Crystal, Space group, Case, Method, Electron affinity χ [eV]
K2S2O5(010) surface, No. 11, d_slab = 6.1 Å, HISS, 1.5
UB2O6, -, 2D slab, HISS, 3.8